Calculated properties

As2Se (P-3m1, #164) by r2SCAN+rVV10 => ρ × λ (worst axis) 177 ×10⁻¹⁶ Ω m²
V15Au (Pmmm, #47) by DFT (r2SCAN) => G 63.4 GPa, elastic modulus (E) 172 GPa, ν 0.35, density ρ 7.32 g/cm³, bulk modulus 194 GPa, Ranganathan–Ostoja-Starzewski anisotropy index 0.05
Nb(AsF6)F4 (P-1, #2) by r2SCAN+rVV10 => convex hull distance ΔE_hull 0.0 meV/atom, cohesion energy 4.37 eV per atom, density ρ 3.59 g/cm³
Ca3Ag2Zn (Cmmm, #65) by DFT (r2SCAN) => dNN(Ca–Zn) 3.17 angstrom, dNN(Ca–Ag) 3.18 angstrom
Ir6InB5 (C2/m, #12) by DFT (r2SCAN) => color coordinate L* 76, a* 0.00, CIE 1976 b* coordinate 3, chroma C* 3
V4MoRu3 (Pmmm) by DFT (r2SCAN) => Re(ε) at 633 nm 4.3, imaginary part of the relative permittivity at 633 nm 39
Y3Ru3Ga8 (Immm, #71) by DFT (r2SCAN) => unscreened Drude plasma frequency ħω_p 2.93 eV, minimum unscreened plasma energy over polarizations 2.15 eV, energy of the lowest plasmon mode 14.54 eV, total solar absorptance of an opaque surface 44 %, T_lum (film thickness 10 nm) 28 %, hyperbolic window width 0.00 eV
Rb2Cu3NiF12 (R-3m, #166) by hybrid DFT (HSE06) => theoretical band-gap energy 0.00 eV
La3PtSe2 (Immm) by r2SCAN+rVV10 => stiffness matrix element C44 23.8 GPa, stiffness matrix element C55 23.7 GPa, stiffness matrix element C66 24.4 GPa
La5Ga2 (Ibam, #72) by DFT (r2SCAN) => mean Bader charge on lanthanum atoms 0.69 e, mean Bader charge on gallium atoms -1.72 e
TlLaW2O8 (C2/m) by hybrid DFT (HSE06) => theoretical band-gap energy 4.03 eV
GdIrBr6 (C2, #5) by r2SCAN+rVV10 shifted to the HSE06 gap => zero-frequency electronic refractive index 2.11, ion-clamped dielectric constant 4.44, refractive index at 589 nm 2.19, long-wavelength birefringence 0.049, optical anisotropy Δn (589 nm) 0.062, constringence 16
Cu2(NO3)4·5H2O (C2/c) by r2SCAN+rVV10 => dNN(H–O) 0.97 angstrom, dNN(N–O) 1.22 angstrom, dNN(Cu–O) 1.95 angstrom
Zr5Nb2 (I4/mmm, #139) by DFT (r2SCAN) => density of states at the Fermi energy 1.44 per eV per atom
LaY3P4 (Cmmm, #65) by DFT (r2SCAN) => density of states at the Fermi energy 0.064 per eV per atom
Nb3GeC (Cmcm, #63) by DFT (r2SCAN) => color coordinate L* 78, a* 1, CIE 1976 b* coordinate 4, chroma C* 4